Calculated properties

Compound, System, Theory, Remark, "Median permeation barrier over 5 cells (highest point on the lowest-barrier path through the glass, relative to the free gas) [eV]", "5-cell median of the bottleneck energy on the easiest diffusion path through the glass, relative to the most stable site [eV]"
ordinary-density a-SiO2 constructed with a bond-switching algorithm, one H2O molecule, rev-vdW-DF2 on r²SCAN+rVV10 geometries, not checked against measurements; the glass is a bond-switching model; in some cells a lower path may be missing, 0.22, 0.70